DFT results

Formula & Space group & Case & Theory & Remark & Result \\
\hline
tetragonal Mg₂SnSiN₄ & I4̄ & (100) facet, slab thickness = 4.7 Å & DFT-PBEsol & - & mean nearest-neighbour distance 1.898 Å; height difference between the highest and lowest nuclei in the film 2.518 Å; shortest interatomic distance 1.749 Å \\
cubic Nb & Im3̄m & (001) facet, slab thickness = 21.5 Å & optB86b-vdW & - & DOS near E_F (about ±0.2 eV) 1.355 states/eV per atom \\
CsK3Na4Se4 & P-43m & - & DFT-r2SCAN & - & electron band mass 0.31 mₑ \\
WMoTe₄ & - & Br-on-Te substitution (next to 2 Mo and 1 W) in a sheet, 12.5% Br doping & DFT-PBE & doubtful & workfunction 4.05 eV \\
rhombohedral Ga₃Al₂As₅ & R3m & P-on-As substitution (site 1 of 5), 1 out of 20 & revPBE+D3(BJ) & doubtful: it includes the strain energy of another functional's geometry & ΔE_sub -0.21 eV \\
orthorhombic Si₂C & Imm2 & (100) facet, slab thickness = 4.8 Å & DFT-PBE & - & DOS near E_F (about ±0.2 eV) 0.519 states/eV per atom \\
trigonal Li₃Mg₂ & P3m1 & Cu-on-Li substitution (site 2 of 6), 1 out of 24 & DFT-PBEsol & - & DOS near E_F (about ±0.4 eV) 0.441 states/eV per atom \\
monoclinic Co₂Al₅ & C2/m & - & DFT (LDA) & - & shortest interatomic distance 2.438 Å \\
cubic Na₃AsS₄ & I4̄3m & (001) facet, slab thickness = 17.5 Å & DFT (LDA) & - & EA 4.61 eV \\
monoclinic WSeTe & Cm & neutral vacant W site (next to 2 Se and 4 Te), relative to the pure elements, supercell of 24 atoms & r2SCAN+rVV10 & doubtful: it includes the strain energy of another functional's geometry & defect formation enthalpy ΔH_f 2.72 eV \\
cubic C & Fd3̄m & substitutional Si, 1 out of 54 & DFT (LDA) & doubtful: it includes the strain energy of another functional's geometry & ΔE_sub 4.46 eV \\
monoclinic CdHgBeZnS₄ & Cm & - & DFT-r2SCAN & - & ρ 5.086 g/cm3; mean nearest-neighbour distance 2.303 Å; cell parameter a 6.685 Å; b 11.58 Å; c 13.05 Å; conventional-cell β 90.10 deg \\